Computed values

1. RbNa2Sc3S6 (space group Cm, no. 8): PET-OMAD-S (machine-learned potential) softest optical mode frequency at q = 0 (negative if unstable) 90.02 cm⁻¹
2. ZnO (space group P3m1, no. 156): GGA-PBEsol softest optical mode frequency at q = 0 (negative if unstable) 30.13 cm⁻¹
3. Mg6TiO8 (space group Fm-3m, no. 225), +1.5% axial strain in the [001] direction: rigid-ion Morse (force field) softest optical mode frequency at q = 0 (negative if unstable) 151.4 cm⁻¹
4. V3Ni2 (space group I4/mmm): GGA-PBEsol softest optical mode frequency at q = 0 (negative if unstable) 116.4 cm⁻¹
5. Zr2NbCo2 (space group Immm, no. 71): GGA-PBEsol softest optical mode frequency at q = 0 (negative if unstable) 117.9 cm⁻¹
6. ScAu4 (space group I4/m, no. 87): r²SCAN softest optical mode frequency at q = 0 (negative if unstable) 71.02 cm⁻¹
7. MgSrZnN2 (space group I4mm, no. 107): PET-OMat-S (machine-learned potential) softest optical mode frequency at q = 0 (negative if unstable) -195.4 cm⁻¹
8. CdSb2 (space group Pna21, no. 33): PET-OMAD-S (machine-learned potential) softest optical mode frequency at q = 0 (negative if unstable) 12.11 cm⁻¹
9. LiSrZnF6 (space group P312, no. 149), biaxial ε∥ = +1.5%, (0001) plane: WC softest optical mode frequency at q = 0 (negative if unstable) 67.96 cm⁻¹
10. Ti3InN (space group Pm-3m), +1% biaxial strain in the (001) plane: PET-OMat-S (machine-learned potential) softest optical mode frequency at q = 0 (negative if unstable) 154.5 cm⁻¹
11. InGaSTe (space group P-3m1, no. 164): BEEF-vdW softest optical mode frequency at q = 0 (negative if unstable) 16.94 cm⁻¹
12. rhombohedral Bi, +1.5% axial strain in the [1-100] direction: BEEF-vdW softest optical mode frequency at q = 0 (negative if unstable) 76.95 cm⁻¹
13. In2S3 (space group Pbcn, no. 60): r²SCAN softest optical mode frequency at q = 0 (negative if unstable) 59.88 cm⁻¹
14. wurtzite GaAs (space group P63mc, no. 186), biaxial ε∥ = -0.5%, (11-20) plane: GGA-PBEsol softest optical mode frequency at q = 0 (negative if unstable) 55.19 cm⁻¹, κL (⊥ c, 300 K) 32.67 W/(m K) [expt.: unstrained GaAs (F-43m): thermal conductivity = 0.46 W/(cm K) (high resistivity)]
15. TiRh3 (space group Pm-3m, no. 221): vdW-DF3-opt2 softest optical mode frequency at q = 0 (negative if unstable) 169.4 cm⁻¹
16. Cu2InAlS4 (space group I-42m), -4.5% uniaxial strain along [001], other dimensions held: HISS softest optical mode frequency at q = 0 (negative if unstable) 76.29 cm⁻¹